Computed values

B2GP-PLYP-D3(BJ)//ωB97X-D3(BJ) gives the gas-phase ion-pair formation e⁻ + Mo(vtms)(CO)4 → Mo(vtms)(CO)3⁻ (rearranged) + CO⁺ + e⁻ (vtms: vinyltrimethylsilane) (remark: not checked against measurements; a structure keeps a stray imaginary mode) a thermodynamic energy threshold E_thr at 0 K of 13.97 eV. r2SCAN gives wurtzite ZnO with Sc on 12.5% of the cation sites and compensating vacancies on 6.25% of the cation sites (stress-free, one quasi-random Zn39Sc6O48 cell, single domain) (remark: not checked against measurements) an e33 of 1.57 C/m², an e31 of -0.43 C/m², an e15 of -0.34 C/m² and an e31,f of -1.39 C/m². HSE06 ΔSCF on r2SCAN geometries gives an In atom (neighbours O at 2.13, 2.14, 2.17, 2.18, 2.19 and 2.23 Å; nearest metal Zn at 2.87 Å) in amorphous In-Zn oxide (In:Zn = 1:5) (defect-free, quenched sample 3) (remark: not checked against measurements; a learned potential made the glass) an In 3d chemical shift in binding energy, referenced to the average of all In sites in the defect-free film of -0.52 eV. RPBE on r2SCAN geometries gives Mn dissolved in tantalum nitride (P-62m) (chemical potentials bounded by the elemental phases or spontaneous vacancy formation, competing compounds not considered) (remark: not checked against measurements; may not be converged with the cell's size; this route is in doubt) an equilibrium E_a for interstitial diffusion from the ground-state site, Ta-rich of 6.29 eV and an equilibrium E_a for interstitial diffusion from the ground-state site, N-rich of 8.26 eV.